{"compound": "V3Al", "space_group": "Fm-3m", "system": "(110) surface, 4.2 Å film", "method": "DFT-PBEsol", "surface energy [J m-2]": 2.28}
{"compound": "In4P3Sb", "space_group": "R3m, rhombohedral", "system": "(11-20) face, 8.5 Å film", "method": "PET-OMat-S (machine-learned potential)", "surface energy [J m-2]": 0.43}
{"compound": "CrCo5", "space_group": "C2/m", "system": "(100) surface, 14.7 Å film", "method": "DFT-r2SCAN", "remark": "doubtful", "surface energy [J m-2]": 2.51}
{"compound": "Ba2ThCu2Se5", "space_group": "C2/m, monoclinic", "system": "(010) face, 8.4 Å film", "method": "r²SCAN+D3(BJ)-ATM", "surface energy [J m-2]": 0.79}
{"compound": "In5N3P2", "space_group": "R3m", "system": "(11-20) surface, 7.5 Å film", "method": "DFT (LDA)", "remark": "doubtful: it includes the strain energy of another functional's geometry", "surface energy [J m-2]": 0.79}
{"compound": "Ta3Ga2N", "space_group": "P4132", "system": "(001) surface, 7.0 Å film", "method": "HSE03", "remark": "doubtful: it includes the strain energy of another functional's geometry", "surface energy [J m-2]": 2.35}
{"compound": "Ca3InN3", "space_group": "Cmcm, orthorhombic", "system": "(001) face, 5.0 Å film", "method": "DFT-r2SCAN", "surface energy [J m-2]": 0.66}
{"compound": "CoNi5", "space_group": "P2/m, monoclinic", "system": "(001) face, 18.0 Å film", "method": "DFT-PBEsol", "surface energy [J m-2]": 2.23}
{"compound": "AuCu5Sn6", "space_group": "R-3, rhombohedral", "system": "(11-20) face, 3.6 Å film", "method": "DFT-r2SCAN", "surface energy [J m-2]": 0.66}
{"compound": "Ni7Si3", "space_group": "C2/m, monoclinic", "system": "(100) face, 11.9 Å film", "method": "DFT-r2SCAN", "surface energy [J m-2]": 2.08}
{"compound": "Ta2AlC MAX phase", "system": "(11-20) face, 6.1 Å film", "method": "DFT-HSE06", "remark": "doubtful: it includes the strain energy of another functional's geometry", "surface energy [J m-2]": 3.01}
{"compound": "Zr2ZnIn", "space_group": "Pmmm", "system": "(110) surface, 9.9 Å film", "method": "DFT-PBEsol", "surface energy [J m-2]": 1.58}
{"compound": "Fe3As", "space_group": "P63/mmc, hexagonal", "system": "(0001) face, 10.5 Å film", "method": "MACE-MPA-0 (machine-learned potential)", "surface energy [J m-2]": 1.01}
{"compound": "KSrRhH6", "space_group": "F-43m, cubic", "system": "(110) face, 8.1 Å film", "method": "r²SCAN+D3(BJ)-ATM", "surface energy [J m-2]": 0.55}
{"compound": "MgCuP", "space_group": "P63mc, hexagonal", "system": "(11-20) face, 9.9 Å film", "method": "PET-MAD-S 1.6 (machine-learned potential)", "remark": "doubtful: the cells may differ in a second way, such as a distortion that only some of them made, so their differences needn't come from the stated change", "surface energy [J m-2]": 0.90}
{"compound": "Sc4ZrPd5", "space_group": "P4/mmm, tetragonal", "system": "(110) face, 6.8 Å film", "method": "DFT-r2SCAN", "surface energy [J m-2]": 1.28}